Calculated properties

tetragonal Sr2HfTiO6 [#87], (100) surface, d_slab = 11.2 Å; DFT (PBE); electron affinity 3.3 eV
InAlN2 [R3m], (11-20) surface, 9.9 Å film; r2SCAN meta-GGA; electron affinity 4.1 eV
sodium metaniobate (NaNbO3), slab cut parallel to the (10-11) plane, about 9 Å thick, with sulfur in place of the outermost oxygen; HSE06@PBE; electron affinity 2.9 eV
monoclinic WMoS4 [#6], ultrathin sheet, 1-layer slab; PBE+D3(BJ); electron affinity 4.0 eV
monoclinic Sn2S3Se [#8], ultrathin sheet, 1-layer slab; PBE+D3(BJ) (remark: doubtful); electron affinity 5.1 eV
rocksalt rubidium bromide [#225], (110) surface, d_slab = 12.1 Å; DFT-LDA; electron affinity 1.4 eV
WSTe, neutral S antisite on the Te site in a sheet, supercell size: 36 atoms; vdW-DF-cx (remark: doubtful); electron affinity 3.3 eV
Tl3AsSe3 [R3m], (11-20) surface, 14.6 Å film; DFT (PBEsol); electron affinity 3.8 eV